Calculated properties

At the GGA-PBE level, MnZnSb2O7 [C2] (+1.6% uniaxial strain along [010]) shows a unit cell dimension a of 6.361 Å, a lattice parameter b of 9.822 Å, a c of 5.334 Å, a mass density of 4.764 g/cm3, a mean nearest-neighbor separation of 1.961 Å and a smallest first-neighbour distance of antimony of 1.919 Å.
According to rev-vdW-DF2, HfSSe [No. 10] ((100) plane strained biaxially by -3%) (remark: without LO-TO splitting) has a maximum zone-center phonon frequency (no LO-TO splitting) of 321 cm-1.
At the GGA-PBEsol level, Pb2MnVO6 [No. 25] shows a near-Fermi-level density of states (DOS, window half-width ≈ 0.2 eV) of 0.210 states/eV per atom, a spin polarization near the Fermi level of 12.91 % and a maximum local spin moment of 3.272 μ_B.
At the GGA-PBE level, Cs3NbO8 [No. 121] (remark: doubtful) shows a hole effective mass mh* harmonically averaged over directions of 4.938 m_0.